r2SCAN meta-GGA predicts that an In atom (bonded to 6 O; 3.96 Å from the defect) at an O vacancy (charge 0; the missing O was bonded to 2 Ga and 1 Zn; nearest metals Ga at 1.6 Å, Ga at 1.6 Å, Zn at 2.0 Å, Zn at 3.8 Å and In at 3.8 Å) in amorphous InGaZnO4 (remark: such values missed their lab check, which had only other elements; a learned potential made the glass) has a ¹¹⁵In NQCC (C_Q) of -261 MHz and a η (EFG) of 0.85.
r2SCAN+rVV10//rev-vdW-DF2 gives bond scission in adsorbed SiH2Br2 yielding SiHBr2* + H* on the Si/Ti-terminated (131) plane of the C54 polymorph of TiSi2 (Miller indices for a < b < c) (remark: the same calculation in rev-vdW-DF2 missed its lab check; an adsorbate has partly split; the barrier may be too low, as DFT didn't follow the whole path; it probably has a faster way to split) an Ea from the adsorbed reactant of 0.39 eV.
r2SCAN-D4//ωB97X-D3(BJ) gives the gas-phase dissociative electron attachment e⁻ + ZnCl2(SMe2) → ZnCl2⁻ + Me2S (remark: not checked against measurements) a thermochemical onset at 0 K of -0.37 eV.
r2SCAN+rVV10//rev-vdW-DF2 predicts that the reaction Ru(C2H5)Cp(CO)2(g) + 16 N2O(g) → Ru(s) + 9 CO2(g) + 5 H2(g) + 16 N2(g) (remark: this method missed its lab check, putting depositions too far uphill) has an electronic energy change of the reaction, ΔE of -37.98 eV, a reaction free energy at 200 °C with each gas at 1 bar of -48.02 eV, a reaction free energy at 300 °C with each gas at 1 bar of -49.78 eV and a reaction free energy at 400 °C with each gas at 1 bar of -51.59 eV.
HSE06 on r2SCAN geometries predicts that a Ga atom (bonded to 4 O; 3.65 Å from the defect) at an O vacancy (charge +2; the missing O was bonded to 2 In and 1 Zn; nearest metals Zn at 2.1 Å, In at 2.4 Å, In at 2.4 Å, Zn at 3.0 Å and In at 3.3 Å) in In-Ga-Zn oxide (amorphous, 5:1:6 metal atomic ratio) (remark: such values missed their lab check; a learned potential made the glass; includes a lasting rearrangement of the glass) has a quadrupole interaction constant C_Q of the ⁷¹Ga nucleus of -18.9 MHz.
scalar-relativistic r2SCAN gives a single gas-phase pair of neutral Rb and Te atoms (most stable electronic state found within the spin-unrestricted approach) a number of unpaired electrons (nα − nβ) at r = 1.3 Å of 1, a number of unpaired electrons (nα − nβ) at r = 1.4 Å of 1, a number of unpaired electrons (nα − nβ) at r = 1.5 Å of 1, a number of unpaired electrons (nα − nβ) at r = 1.6 Å of 1, a number of unpaired electrons (nα − nβ) at r = 1.8 Å of 1 and a number of unpaired electrons (nα − nβ) at r = 2 Å of 1.
rev-vdW-DF2 predicts that an adlayer of atomic I on Pt(111) (1.29 nm² cell) has a mean reaction energy per adsorbate for forming the adlayer from I2(g), at 0.8 nm⁻² of -1.87 eV, a mean reaction energy per adsorbate for forming the adlayer from I2(g), at 1.6 nm⁻² of -1.81 eV, a mean reaction energy per adsorbate for forming the adlayer from I2(g), at 2.3 nm⁻² of -1.76 eV, a mean reaction energy per adsorbate for forming the adlayer from I2(g), at 3.1 nm⁻² of -1.70 eV, a mean reaction energy per adsorbate for forming the adlayer from I2(g), at 3.9 nm⁻² of -1.63 eV and a mean reaction energy per adsorbate for forming the adlayer from I2(g), at 4.7 nm⁻² of -1.57 eV.
ωB97M-V/SMD//B3LYP-D4 with no outer waters gives the aqueous conversion of [In(C3H3O4)(H2O)5]²⁺ (octahedral, singlet, ligand bound by 1 carboxyl O, protonated at carboxyl O) to [In(C3H3O4)(H2O)5]²⁺ (pentagonal bipyramidal, singlet, ligand bound by 2 carboxyl O, protonated at carboxyl O) (ligand, in any protonation state: malonate) (remark: not checked against measurements) a ΔG°(25 °C) of 6.3 kJ mol⁻¹.
rev-vdW-DF2 gives a 2-atom Ti cluster on Si(111), with one H on each top Si atom (lowest form found, including any reaction with the surface) (remark: the same calculation in r2SCAN+rVV10 missed its lab check; it reacts with the surface, and a lower structure may well be missing) an Eb/n relative to isolated adatoms (positive = attractive) of 1.28 eV, an energy per atom relative to the bulk metal of 1.45 eV and a binding energy per atom relative to free atoms (positive = bound) of 3.93 eV.
DD-PBE0 on HSE06 geometries predicts that the vacancy–C complex (V_N–C_N) in wurtzite AlN (charge +1, spin 1/2, about Cs symmetry, nucleus: Al with 3 N at 1.90 to 1.92 Å and 1 C at 1.99 Å, 5.98 Å from the atom with the most spin) has a quadrupole coupling constant CQ(²⁷Al) of 2.07 MHz and a spin density integrated over the atom's Voronoi cell of 0.019 electrons.
LDA on rescaled PBEsol geometries gives the (223) surface plane of Cu (space group Fm-3m) (vicinal to (111), no surface reconstruction) (remark: not checked against measurements) a specific surface energy of 1.9 J m⁻². In experiments on Cu (Fm-3m), the mean surface energy is 1.67 J/m² (solid-vapour, used for boundary data at 1065 C).
PBE0-D3(BJ) gives gaseous Al(CF3)3 a permanent dipole moment of 0.02 D, an E_HOMO of -9.48 eV, a theoretical HOMO/LUMO gap, ΔEH-L of 6.51 eV, a zero-point vibrational energy of 107.2 kJ mol⁻¹, a S°_298 of 503 J/(mol K) and a harmonic frequency of the strongest IR band of 1098 cm^-1.
HISS predicts that F on O's site in amorphous In-Ga-Zn oxide (In:Ga:Zn = 1:2:1) (at an O site originally bonded to Zn at 1.93 Å, Zn at 1.94 Å, Zn at 2.01 Å, Ga at 2.02 Å) (remark: a learned potential made the glass; not checked against measurements; one site in one model) has an energy change on filling the oxygen vacancy from ½F2 (charge 0 before and +1 after, Fermi level at the conduction band edge, negative if favourable) of -4.88 eV and an energy change on filling the oxygen vacancy from ½F2 (charge +2 before and +1 after, Fermi level at the conduction band edge, negative if favourable) of -5.16 eV.
transition-state theory on rev-vdW-DF2//r2SCAN+rVV10 predicts that HfCl4 adsorbed on a full inhibitor layer of bis(dimethylamino)dimethylsilane (bound by SiMe2(NMe2)2 + H* → SiC4H12N* + C2H7N; 1.4 per nm²) on Cu2O(100) with 5.6 bridging OH/nm² (model of native copper oxide) (cell footprint 1.43 nm²) (remark: not checked against measurements; with estimated vibrations) has an Ea(molecular desorption, 250 °C) in the Arrhenius rate law of 1.22 eV, a log10 of the rate coefficient for molecular desorption in s⁻¹ at 150 °C of 3.1, a log10 of the rate coefficient for molecular desorption in s⁻¹ at 250 °C of 5.8 and a log10 of the rate coefficient for molecular desorption in s⁻¹ at 350 °C of 7.7.
r2SCAN meta-GGA predicts that Fe substituting for La in hexagonal La2O3 (space group P-3m1) (lowest-energy structure taken separately for each charge) (remark: the supercell may bias an open shell's anisotropy; not checked against measurements) has a lowest of the three principal elastic dipole components, charge +1, Fermi level pinned to the VBM (positive = lattice dilation) of -8.9 eV, a middle principal elastic dipole moment at charge +1, Fermi level at VBM (sign convention: positive expands the crystal) of -7.2 eV and a highest principal component of the elastic dipole tensor, P_max (charge state +1, Fermi level at the valence band maximum, positive for expansion of the host) of 1.6 eV.
r2SCAN meta-GGA predicts that BiCu (space group Pmma) (r2SCAN-optimized geometry with lattice parameters b < a < c) (remark: without dispersion, so weakly bound layers or chains may lie too far apart) has an a-axis ρ₀λ figure of merit in the constant-mean-free-path approximation of 12.1 ×10⁻¹⁶ Ω m², a product of bulk resistivity and electron mean free path for current along b, with constant mean free path of 16.4 ×10⁻¹⁶ Ω m², a c-axis ρ₀λ figure of merit in the constant-mean-free-path approximation of 95.7 ×10⁻¹⁶ Ω m² and a resistivity-mean free path product ρλ in the constant-λ approximation (from the orientationally averaged conductivity) of 19.5 ×10⁻¹⁶ Ω m².
harmonic transition-state theory on rev-vdW-DF2 gives the reaction N2* → 2 N* on Mo/N-terminated β-Mo2N(001) (remark: this method missed its lab check on barriers; the barrier may be too low, as DFT didn't follow the whole path) a lg(k_fwd/s⁻¹) at 200 °C of -2.0, a lg(k_fwd/s⁻¹) at 300 °C of 0.7, a lg(k_fwd/s⁻¹) at 400 °C of 2.6, a 300 °C reverse rate constant per site at unit coverages, log10(k/s⁻¹) of -10.5 and a log10 of the fraction of gas-phase collisions with the surface that lead to reaction at 300 °C of -3.7.
RPBE//rev-vdW-DF2 predicts that Ni(cyclo[CCHCHCHCH])(CH2CHCH2) adsorbed on Al/Ni-terminated NiAl(110) precovered with 12.8 Al per nm² (0.94 nm² cell) (remark: the same calculation in rev-vdW-DF2 missed its lab check on clean surfaces; the surface itself rearranges; an adsorbed state may be short-lived) has a formation energy E_f with respect to solid nickel and gaseous CH4 and H2 of 10.04 eV and a shift in adsorption energy vs. the clean surface (positive if weaker) of -1.09 eV.
r2SCAN+rVV10 predicts that the reaction MoO2Cl2 → MoO2Cl* + Cl* on CoSi2(111) terminating in a Si-Co-Si sandwich layer, without adsorbates (cell footprint 1.10 nm²) (remark: not checked against measurements; other bonds change too) has a reaction energy to the adsorbed products, relative to the separated reactants of -3.38 eV.
HSE06 hybrid DFT gives interstitial H in amorphous Ga-Zn-O with an Ga/Zn atomic ratio of 1/1 (averaged over 7 sites with Ga1Zn1 surroundings) (remark: a learned potential made the glass; not checked against measurements; in r2SCAN it would probably ionise first at some sites) a lowest Em for one H jump from metal to metal, charge -1 of 0.70 eV.
ωB97X-D3(BJ) predicts that gaseous IrH2Cl (name: chlorodihydridoiridium) has an Ir(center)–H(ligand) distance of 1.531 Å, an Ir–Cl separation of 2.184 Å, a Cl–Ir–H valence angle of 101 deg and a H-Ir-H bond angle of 88 deg.
transition-state theory on HSE06-D3(BJ)//r2SCAN+rVV10 predicts that the reaction Mo(CO)6 → Mo(CO)5* + CO at a full inhibitor layer of hexafluoroacetylacetone (enol) (bound by Hhfac + NH2* → C5HO2F6* + NH3; 1.7 per nm²) on a-Si3N4 with 4.3 NH2/nm² and 4.3 NH/nm² (10 Pa gas pressure, 1.16 nm² cell) (remark: not checked against measurements; its edge-sharing tetrahedra may be unusually reactive; one patch of a glass that a learned potential made; the slab has a lower form; with estimated vibrations) has a log10 of the site-normalised net rate (s⁻¹) at 150 °C, parallel reactions not considered of -20.9, a log10 of the site-normalised net rate (s⁻¹) at 250 °C, parallel reactions not considered of -17.0 and a log10 of the site-normalised net rate (s⁻¹) at 350 °C, parallel reactions not considered of -14.3.
RPBE//rev-vdW-DF2 gives cleavage of bromine from surface-bound SiBr3N(CH3)2, with SiBr2N(CH3)2 and Br both staying adsorbed, on tetragonal MoSi2(112) terminated by silicon (remark: not checked against measurements) a reaction energy E_rxn, non-interacting separate adsorbates of -1.42 eV.
HSE06 (partly with r2SCAN force constants) + T-matrix and Boltzmann transport predicts that Co on Ga's site in beta-Ga2O3 (space group C2/m) (octahedral Ga site, neutral, 1e20 defects/cm³) (remark: the same calculation in r2SCAN missed its lab check; the longest shear waves are probably too slow) has a mean defect-induced phonon scattering rate at 1 THz of 0.071 ns⁻¹.